{"formula": "amorphous InGaZnO4 with 6.9 OH per nm²", "case": "adsorbed product of the step O-H* + O-Hf(NEtMe)3* → (O)2Hf(NEtMe)2* + HNEtMe (earlier: Hf(NEtMe)4 binds at O-H and loses NEtMe as HNEtMe), coverage 0.86 per nm²", "xc": "r2SCAN on r2SCAN+rVV10 geometries", "remark": "one small patch, and a learned potential made the glass; the surface is metastable, as it has a lower form; the product may have lower forms", "ΔE_vac relative to the adsorbate-free surface [eV]": -0.73}
{"formula": "Zr–O bond-breaking reaction between OH⁻ and Zr(OSiH3)2(OH)-OSiH3 (zirconium silicate in the cluster approximation) under aqueous conditions", "case": "3 additional explicit water molecules, 1 M etchant, hydrolysis", "xc": "ωB97M-V/C-PCM//B3LYP-D4", "remark": "this method missed its lab check; the vibrations don't confirm a saddle; the metal has fewer neighbors than in many solids, so may react far more easily than its film; the metal may hold too few waters; ωB97M-V's barriers on metals are below measured ones; forms with a further bridge, which can be much lower, were left out", "largest free energy barrier at 25 °C measured from the reactants or any preceding minimum [kJ mol⁻¹]": 63.1, "log10 of the Eyring rate constant per bond (s⁻¹) at 25 °C and 1 M etchant": 1.7}
{"formula": "gas-phase ion-pair formation e⁻ + Mg(EtCp)(OH) → Mg(OH)⁺ + EtCp⁻ + e⁻", "xc": "CCSD(T)//ωB97X-D3(BJ)", "remark": "not checked against measurements", "thermochemical threshold at 0 K [eV]": 9.17}
{"formula": "InGaZnO4 (R3m) with Ce on 11.1% of the Zn sites (1.4×10²¹ cm⁻³)", "case": "crystal with Ga and Zn in separate layers, periodic array of neutral dopants, at the undoped r2SCAN lattice, no spin-orbit coupling", "xc": "HSE06 on r2SCAN geometries", "remark": "not checked against measurements; one dopant per cell can't show mixed charge states", "number of free electrons per dopant atom": 1}
{"formula": "bare TiN(100)", "case": "ordered monolayer of the phosphonic acid C18H39O3P (R-PO(OH)2 → RPO3H* + ½ H2, R = octadecyl), 4.48 molecules per nm², 2 per cell", "xc": "optB88-vdW on rev-vdW-DF2 geometries", "remark": "not checked against measurements; noisy by about 0.05 eV", "work function of the bare surface [eV]": 3.18}
{"formula": "Ge", "case": "Bi on a lattice site next to C on a lattice site, total magnetization (μB): 1 for q = 0, 0 for q = -1", "xc": "DD-r2SCAN + one-dimensional multiphonon theory with HSE06 coupling", "remark": "from an extrapolated curve; other routes probably dominate; such values missed their lab check badly, and real capture can be far faster", "σp(T = 300 K) for direct multiphonon capture of a hole at a defect of charge -1 [cm²]": 2.8e-18}
{"formula": "monoclinic ZrO2", "sg": "P21/c", "case": "Mg on the Zr site next to Ti on the Zr site, charge -1, spin 1/2, about C1 symmetry, nucleus: O with 1 Mg at 2.17 Å and 2 Zr at 2.21 to 2.26 Å, with the most spin", "xc": "HSE06 hybrid DFT", "remark": "this charge is never the stable one", "Np↑ − Np↓ in the atom's PAW sphere [electrons]": 0.685}
{"formula": "reaction AlH(EtCp)* → Al(EtCp)* + H* on Al-terminated NiAl(100)", "xc": "harmonic transition-state theory on optB88-vdW//rev-vdW-DF2", "remark": "the same calculation in rev-vdW-DF2 missed its lab check on barriers; an adsorbate's ring lies on the surface, and has nearly left its metal", "log10 of the forward rate constant in s⁻¹ at 200 °C": 6.8, "log10 of the forward rate constant in s⁻¹ at 300 °C": 8.0, "log10 of the forward rate constant in s⁻¹ at 400 °C": 8.8, "300 °C reverse rate constant per site at unit coverages, log10(k/s⁻¹)": 7.6}
{"formula": "Ru", "sg": "P63/mmc", "case": "Al-Cl pair (Al on Ru's site and Cl off-centre on a vacant Ru site), separated by 3.68 Å, their lattice sites by 4.27 Å, 3 host atoms adjacent to both, 3 Ru around Cl, 96-site supercell", "xc": "r2SCAN meta-GGA", "shortest Cl-Ru interatomic distance [Å]": 2.27, "distance of the chlorine atom from its nominal lattice position [Å]": 0.58}
{"formula": "the reaction MoO2Cl2* → MoO2Cl* + Cl* on Mo(321) precovered with 5.4 Al per nm²", "case": "1.11 nm² cell", "xc": "harmonic transition-state theory on r2SCAN+rVV10//rev-vdW-DF2", "remark": "the same calculation in rev-vdW-DF2 missed its lab check on clean surfaces' barriers; may be too fast, as any rise to the separated fragments isn't counted", "log10 of the fraction of gas-phase collisions with the surface that lead to reaction at 300 °C": 0.0}
{"formula": "rearranged form of amorphous Si3N4 with NH2 and NH, then modified (added HCl: 0.9 per nm²)", "case": "recoil ejection of SiCl from the surface, kick along the outward normal to the group SiCl as a whole, which has 3 Si-N bonds to the surface and whose Si lies 2.31 Å below the highest atom, 1.16 nm² cell at 0 K, one trajectory after a recoil of 31.97 eV, the departing fragment being the kicked atoms with any ligands that hung on them, less any that have broken away", "xc": "r2SCAN molecular dynamics", "remark": "a learned potential made the glass", "rise of the departing fragment at 5.5 fs [Å]": 0.53, "rise of the departing fragment at 11.09 fs [Å]": 1.04, "rise of the departing fragment at 16.8 fs [Å]": 1.51, "rise of the departing fragment at 23.55 fs [Å]": 2.03, "rise of the departing fragment at 30.45 fs [Å]": 2.54, "rise of the departing fragment at 37.57 fs [Å]": 3.03}
{"formula": "glassy In2O3", "case": "nearest metal to an H on metal at interstitial H (charge -1)", "xc": "r2SCAN meta-GGA", "remark": "such values missed their lab check, which had only other elements; a learned potential made the glass; some sites aren't minima in HSE06; some sites include a lasting rearrangement of the glass; most sites probably have a lower form", "average magnitude of C_Q = e²qQ/h for ¹¹⁵In over 28 sites where the species is In [MHz]": 220, "smallest ¹¹⁵In NMR quadrupolar coupling magnitude C_Q among 28 sites where the atom in question is indium [MHz]": 78, "highest absolute value of C_Q(¹¹⁵In) across 28 sites occupied by indium [MHz]": 481, "site-to-site variation in the absolute ¹¹⁵In quadrupole coupling constant C_Q (1σ, 28 indium sites) [MHz]": 86, "mean ¹¹⁵In abs(C_Q), 8 sites bonded to 4 O and 1 H [MHz]": 206, "mean ¹¹⁵In abs(C_Q), 16 sites bonded to 5 O and 1 H [MHz]": 232}
{"formula": "bare Ta(110)", "case": "reaction OMe* + H* → MeOH (ligand's removal by adsorbed hydrogen; following MeOH → OMe* + H*), 1.23 nm² cell", "xc": "r2SCAN+rVV10", "zero-point correction to the activation barrier [eV]": -0.01, "change in zero-point energy on reaction to the separated products [eV]": 0.06}
{"formula": "anatase TiO2", "sg": "I41/amd", "case": "Co on Ti's site, net spin 4 μB at charge -1 and 3 μB at charge -2", "xc": "r2SCAN meta-GGA", "remark": "a real capture probably passes through an excited state; the host also self-traps holes; such barriers missed their lab check, and real ones can be far lower", "Marcus barrier for valence-band hole capture by the -2 charge state [eV]": 0.55}
{"formula": "SiCl4 on Si-terminated tetragonal MoSi2(112) with 1.8 C6H6 nm⁻² preadsorbed", "case": "simulation cell of 1.65 nm² in the surface plane", "xc": "rev-vdW-DF2", "remark": "this method missed its lab check on clean surfaces", "E_ads (negative if bound) [eV]": -0.55}
{"formula": "SiO2(101) (α-cristobalite, single SiOH: 4.9 nm⁻²)", "case": "Cl atom (bonded to Nb; Cl-Nb 2.26 Å) of intact adsorbed NbCl5, adsorbed at a surface density of 0.61 × 10¹⁴ per cm²", "xc": "HSE06 ΔSCF on r2SCAN+rVV10 geometries", "remark": "not checked against measurements", "Cl 2p3/2 core-level shift vs. the mean of the 5 Cl atoms bonded to Nb in gas-phase NbCl5 [eV]": -0.53}
{"formula": "gas-phase ligand exchange Rh(C2H4)2(acac) + Si2H6 → RhH(C2H4)2 + CH3C(O)CHC(CH3)OSiH2SiH3", "case": "acac: acetylacetonate", "xc": "PW6B95-D3(BJ)//ωB97X-D3(BJ)", "remark": "not checked against measurements", "298 K reaction enthalpy [kJ mol⁻¹]": 96.0}
{"formula": "Ga_Al near the a-Al2O3/a-InGa3Zn2O8 interface", "case": "4.8 Å into the amorphous Al2O3 from interface 2, at a site bonded to 5 O, Fermi level at the VBM of amorphous InGa3Zn2O8, against α-Ga and fcc Al", "xc": "HSE06 hybrid DFT", "remark": "one site in one model; a hybrid's energy for a metal is a doubtful reference; not checked against measurements", "E_form(q = 0) [eV]": 2.81}
{"formula": "diffusion of the Ir vacancy along the coincidence interface of IrAl(110) with Ta-terminated WC-type TaN(0001)", "case": "matched at 9:16 surface cells, rotated by 5.9°, TaN strained by -0.4% and -4.2%", "xc": "r2SCAN meta-GGA", "remark": "this method missed its lab check; an idealized interface", "point-defect segregation energy from bulk IrAl (negative if exothermic) [eV]": 1.03}
{"formula": "AlN", "case": "Os on the Al site, total magnetization (μB): 2 for q = -1, 3 for q = -2", "xc": "HSE06 hybrid DFT", "remark": "a lower electronic state was found; such energies were too low in their lab check", "vertical excitation energy from the defect level to the CBM, initial charge state -2 [eV]": 2.06, "vertical emission energy for radiative hole capture at charge state -2 [eV]": 3.53}
{"formula": "Hf(NH3)Cl* on Hf/N-terminated HfN(100)", "xc": "rev-vdW-DF2", "minimum adsorbate–surface Hf–N distance [Å]": 2.11, "shortest bond between an Hf atom of the adsorbate and an Hf atom of the surface [Å]": 3.09, "minimum adsorbate–surface Cl–Hf distance [Å]": 2.69, "Hf-Cl bond length of the adsorbed species [Å]": 2.50, "Hf-N bond length of the adsorbed species [Å]": 2.36, "N-H bond length of the adsorbed species [Å]": 1.03}
{"formula": "W(110) with an ordered (2×1) O adlayer in triply coordinated sites at θ = 1/2", "case": "reaction NH3 → NH2* + H* (dissociative adsorption), 1.13 nm² slab cell", "xc": "r2SCAN+rVV10", "Bader partial charge of the reacting nitrogen atom at the transition state [e]": -1.18, "Bader partial charge of the reacting hydrogen atom at the transition state [e]": 0.08}
{"formula": "Si0.5Ge0.5(100)(2×1)-H with all dimer atoms singly H-terminated", "case": "reaction Si-H* + InMe3 → Si-InMe2* + CH4 (ligand exchange on a hydrogen-ended surface), 1.22 nm² slab cell", "xc": "transition-state theory on ωB97M-V//r2SCAN+rVV10", "remark": "not checked against measurements; one random arrangement of the alloy", "base-10 logarithm of the per-site rate (s⁻¹, per free site) of barrier crossing from the gas at 1 Torr and 100 °C": -11.5, "base-10 logarithm of the per-site rate (s⁻¹, per free site) of barrier crossing from the gas at 1 Torr and 200 °C": -9.1, "base-10 logarithm of the per-site rate (s⁻¹, per free site) of barrier crossing from the gas at 1 Torr and 300 °C": -7.5, "base-10 logarithm of the per-site rate (s⁻¹, per free site) of barrier crossing from the gas at 1 Torr and 400 °C": -6.4, "log10 of the rate constant in s⁻¹ from the adsorbed state at 100 °C": -5.8, "log10 of the rate constant in s⁻¹ from the adsorbed state at 200 °C": -1.9}
{"formula": "Zn-Zr co-doped h-BN-like AlN (8.33% Zn, 8.33% Zr of cation sites), constrained to be planar", "case": "εxx = εyy = +1% referred to the wurtzite phase's (0001) plane, one SQS realization, Al40Zn4Zr4N48", "xc": "HSE06 on r2SCAN+rVV10 geometries", "remark": "this method missed its lab check", "calculated band gap (counting any defect levels) [eV]": 2.93}
{"formula": "Pca2₁ ZrO2 with Ge on 3.12% and Sn on 3.12% of the cation sites", "case": "σ = 0, one Zr30GeSnO64 SQS supercell, coherent polarization reversal with polar/spacer layer exchange", "xc": "DFT (PBEsol)", "remark": "not checked against measurements", "switching barrier Eb [meV per formula unit]": 26.2, "end-point energy difference of the switching path (final minus initial) at fixed dopant arrangement [meV per formula unit]": 0.9, "half of the polarisation reversal 2P_s along the c-axis [μC/cm2]": 48.6}
{"formula": "CoSi2", "case": "(597) slab, CaF₂ structure, non-reconstructed, cut off-axis from (111), complete Si–Co–Si sandwich atop each terrace, step-edge termination of minimum PBEsol energy midway between the Si-rich and Co-rich limits, fewest neighbors on Si (5), 1 more Si per edge repeat than bulk and terraces account for", "xc": "r2SCAN+rVV10 on rescaled PBEsol geometries", "remark": "not checked against measurements", "surface energy (chemical potentials midway between the pure elements' limits) [J/m2]": 2.15}
{"formula": "HfSi(210) surface reaction SiBr2I2* → SiBrI2* + Br* (Si-terminated slab, cell edges b < c < a)", "xc": "harmonic transition-state theory on optB88-vdW//rev-vdW-DF2", "remark": "the same calculation in rev-vdW-DF2 missed its lab check on barriers; it probably has a faster way to split", "300 °C reverse rate constant per site at unit coverages, log10(k/s⁻¹)": 6.8, "log10 of the fraction of gas-phase collisions with the surface that lead to reaction at 300 °C": 0.0}
{"formula": "In-Ga-Zn oxide (amorphous, 5:1:3 metal atomic ratio)", "case": "Zn atom (neighbours O at 1.95, 1.95, 1.97 and 2.09 Å; nearest metal In at 2.85 Å; 2.23 Å from the defect) at an O vacancy (charge +2; the missing O was bonded to 2 In and 2 Zn; nearest metals In at 2.1 Å, Zn at 2.2 Å, In at 2.6 Å, Zn at 2.8 Å and In at 3.4 Å)", "xc": "r2SCAN meta-GGA", "remark": "not checked against measurements; a learned potential made the glass; without the cell's charged background, about 0.2 eV higher per unit of positive charge; with the core hole its sign may differ", "ΔEB(Zn 1s, initial state) with respect to the pristine-film Zn average [eV]": 0.54, "initial-state zinc 1s core-electron binding energy minus that of the same atom without the defect [eV]": 0.56}
{"formula": "clean Cu(110)", "case": "reaction N2H4 → NH2* + NH2* (dissociative adsorption), 1.08 nm² slab cell", "xc": "r2SCAN+rVV10", "remark": "this method missed its lab check on barriers; a structure isn't fully relaxed", "energy barrier measured from the adsorbed state [eV]": 0.86, "ΔETS with reactants at infinite separation as reference [eV]": -0.65, "activation energy of the reverse reaction [eV]": 2.65}
{"formula": "wurtzite GaN", "sg": "P63mc", "case": "B on Ga's site next to Mn on Ga's site, charge +1, spin 3/2, about C1 symmetry, nucleus: Ga with 4 N at 1.93 to 2.00 Å, 3.25 Å from the atom with the most spin", "xc": "DD-PBE0 on HSE06 geometries", "CQ(⁶⁹Ga) [MHz]": 16.4, "Voronoi spin population of the atom [electrons]": 0.010}
{"formula": "the aqueous cleavage of the Si-N bond of Si(NH2)2(OH)-NHSiH3 (a cluster model of silicon nitride) by OH⁻", "case": "6 further explicit waters, etchant at 1 mol/L, associative path", "xc": "PBE0-D3(BJ)/SMD//B3LYP-D4", "remark": "this method missed its lab check; ωB97M-V's Si-N barriers are far below those from measured etch rates", "largest free energy barrier at 25 °C measured from the reactants or any preceding minimum [kJ mol⁻¹]": 61.3, "log10 of the Eyring rate constant per bond (s⁻¹) at 25 °C and 1 M etchant": 2.0}
{"formula": "CH3OH* → CH3O* + H* on Rh(211) precovered with 5.6 Cl/nm²", "case": "simulation cell of 1.07 nm² in the surface plane", "xc": "r2SCAN+rVV10//rev-vdW-DF2", "remark": "the same calculation in rev-vdW-DF2 missed its lab check on clean surfaces' barriers; any barrier to entering the layer is left out; the slab's lower magnetic state isn't used", "ETS relative to the gas-phase reactant [eV]": 0.08}